DFT results

Li3V2(PO4)3 (P2_1/c, No. 14) / DFT-HSE06 / calculated least direct gap: 3.13 eV
NaTlHg2Cl8 (P-1, No. 2) / DFT-HSE06 / calculated least direct gap: 3.09 eV / calculated band gap with spin-orbit coupling: 2.82 eV / calculated least direct gap with spin-orbit coupling: 3.09 eV